According to transition-state theory on r2SCAN+rVV10 (no better than guessing on published processes), the initial uptake of dicarbonyl(cyclopentadienyl)cobalt after the inhibitor aniline (100 Pa; a full layer wherever it stays) on bare Ru(0001) surface versus a methylated amorphous SiO2 surface used to model SiOCH, with 2.8 Si-CH3 and 1.4 OH per nm² (precursor partial pressure 10 Pa) (remark: this method missed its lab check on sticking probabilities; first steps on ideal surfaces, not a film's selectivity; one patch of a glass that a learned potential made; the slab may have a lower form; this approach missed its lab check on selectivity; uptake on Ru(0001) may be too high; uptake on SiOCH is rough) has a log10 of the uptake rate on Ru(0001) over that on SiOCH (150 °C) of 19.4, a log10 of the uptake rate on Ru(0001) over that on SiOCH (250 °C) of 15.9 and a log10 of the uptake rate on Ru(0001) over that on SiOCH (350 °C) of 13.9.